Computed values

r2SCAN meta-GGA run on orthorhombic silver germanide Ag3Ge [Pmmn] finished: density = 9.46 g/cm³, energy above competing phases = 126 meV/atom, cohesive energy = 2.99 eV/atom, states at Fermi level = 0.28 per eV per atom
GGA-PBEsol run on tetragonal ordered Ga0.8Al0.2 [I4/m] finished: density = 5.86 g/cm³, energy above competing phases = 29 meV/atom, states at Fermi level = 0.39 per eV per atom
r2SCAN meta-GGA run on orthorhombic copper indium hafnium sulfide CuInHfS3 [Cmcm] finished: density = 5.99 g/cm³, energy above competing phases = 38 meV/atom, cohesive energy = 4.69 eV/atom
r2SCAN meta-GGA run on trigonal Cu-Au-Zn compound CuAu2Zn3 [P-3m1] finished: density = 12.29 g/cm³, energy above competing phases = 17 meV/atom, cohesive energy = 2.68 eV/atom, states at Fermi level = 0.23 per eV per atom
r2SCAN meta-GGA run on rhombohedral magnesium titanium tin nitride Mg8TiSn7N16 [R-3m] finished: density = 6.10 g/cm³, energy above competing phases = 83 meV/atom, cohesive energy = 4.23 eV/atom
r2SCAN meta-GGA run on tetragonal Co-Ni-Pd compound Co4Ni4Pd [I4/mmm] finished: density = 9.55 g/cm³, energy above competing phases = 41 meV/atom, cohesive energy = 4.58 eV/atom, states at Fermi level = 0.79 per eV per atom
r²SCAN+rVV10 run on trigonal MoBSe3 [P-3m1] finished: density = 6.06 g/cm³, energy above competing phases = 6 meV/atom, cohesive energy = 4.62 eV/atom
rev-vdW-DF2 run on trigonal In2Sb2B3N3Te6 [P3] finished: density = 5.23 g/cm³, energy above competing phases = 39 meV/atom
r2SCAN meta-GGA run on orthorhombic strontium metaborate [Aea2] finished: density = 3.34 g/cm³, cohesive energy = 6.53 eV/atom
r²SCAN+rVV10 run on rhombohedral potassium molybdenum fluoride KMoF7 [R3] finished: density = 3.72 g/cm³, energy above competing phases = -16 meV/atom, cohesive energy = 4.33 eV/atom
r2SCAN meta-GGA run on monoclinic beryllium tin arsenide Be4SnAs11 [C2/m] finished: density = 4.77 g/cm³, energy above competing phases = 38 meV/atom, cohesive energy = 3.29 eV/atom
r²SCAN+U run on trigonal niobium vanadium oxide Nb2V4O9 [P3c1] finished: density = 5.37 g/cm³, energy above competing phases = 12 meV/atom
r2SCAN meta-GGA run on trigonal LiSi5C5 [P3m1] finished: density = 2.88 g/cm³, cohesive energy = 5.96 eV/atom
r²SCAN+rVV10 run on SnS [P213] finished: density = 4.81 g/cm³, energy above competing phases = 45 meV/atom, cohesive energy = 3.75 eV/atom [experiment: SnS (Pnma): cohesive energy = 682 kJ/mol (heats of formation); SnS (orthorhombic, Pnma): density = 5.08 g/cm³]
r2SCAN meta-GGA run on orthorhombic CaLa2Bi2HfO4 [Amm2] finished: density = 7.64 g/cm³, energy above competing phases = 106 meV/atom, cohesive energy = 5.94 eV/atom, states at Fermi level = 0.14 per eV per atom
r2SCAN meta-GGA run on cubic WSi2O7 [Pa-3] finished: density = 4.13 g/cm³, energy above competing phases = 50 meV/atom, cohesive energy = 6.41 eV/atom
r2SCAN meta-GGA run on Al2CTe [Pna21] finished: density = 4.30 g/cm³, energy above competing phases = 68 meV/atom, cohesive energy = 4.56 eV/atom
r2SCAN meta-GGA run on cubic Al4GeAs3 [P-43m] finished: density = 3.62 g/cm³, energy above competing phases = 113 meV/atom, cohesive energy = 3.71 eV/atom, states at Fermi level = 0.60 per eV per atom
r²SCAN+rVV10 run on monoclinic GeAs2Te4 [Cm] finished: density = 6.30 g/cm³, energy above competing phases = 18 meV/atom, cohesive energy = 2.89 eV/atom [experiment: GeAs2Te4 (trigonal, R-3m): density = 6.26 g/cm³ (X-ray density)]
r²SCAN+rVV10 run on tetragonal thallium indium tantalum selenide Tl2InTaSe4 [I-42m] finished: density = 7.04 g/cm³, energy above competing phases = 96 meV/atom, cohesive energy = 3.94 eV/atom
r2SCAN meta-GGA run on orthorhombic iridium zinc gallium germanide Ir4ZnGa2Ge3 [P21212] finished: density = 12.86 g/cm³, energy above competing phases = 27 meV/atom, cohesive energy = 5.10 eV/atom, states at Fermi level = 0.05 per eV per atom
r2SCAN meta-GGA run on rhombohedral calcium zirconium nitride Ca4ZrN3 [R-3m] finished: density = 3.13 g/cm³, energy above competing phases = 61 meV/atom, cohesive energy = 4.71 eV/atom, states at Fermi level = 0.30 per eV per atom
r2SCAN meta-GGA run on cubic Nb-W compound NbW3 [Fm-3m] finished: density = 16.40 g/cm³, energy above competing phases = -7 meV/atom, cohesive energy = 7.65 eV/atom, states at Fermi level = 0.42 per eV per atom
GGA-PBEsol run on tetragonal yttrium zirconium niobium nitride Y5Zr6NbN12 [P4/mmm] finished: density = 6.85 g/cm³, energy above competing phases = 83 meV/atom, states at Fermi level = 0.25 per eV per atom